First-principles data

1. monoclinic Mg2GeSnO6 (space group Cc, No. 9): r2SCAN CBM effective mass 0.39 m_0